Simulation summary

Ca<sub>4</sub>Zn<sub>3</sub>Sn [#166] | r²SCAN | unscreened plasma energy of free electrons 5.02 eV | least unscreened plasma energy over polarisations 4.97 eV | lowest plasmon 11.74 eV | plasmonic quality −ε1/ε2 at 633 nm 0.44 | sunlight absorbed by an opaque piece 37 % | daylight through a 10 nm film 35 %